DFT results

Within DFT-PBEsol, Li5Cd4 in P-3m1 is found to have a volume of 18 Å³/atom.
Hf3TiGe2 in Fmm2 was studied in PET-OMat-S (machine-learned potential), where its volume equals 19 Å³/atom.